Computed values

Q: What does DFT-r2SCAN give for Nb2CrRu (space group Fm-3m)?
A: The interband ε2 (3 eV) is 26 and the interband ε2 (5 eV) is 19.

Task: estimate the DFT-r2SCAN result for Y2RhAgGa4 (space group Amm2).
Answer: states at the Fermi level 0.40 per eV per atom

Q: What does DFT-r2SCAN give for K3NbO(PO4)2 (space group P21/c)?
A: The mean electron effective mass is 2.70 m_e.

Task: estimate the DFT-r2SCAN result for MnSn (space group P6/mmm).
Answer: mean Bader charge (Mn) 0.28 e and mean Bader charge (Sn) -0.28 e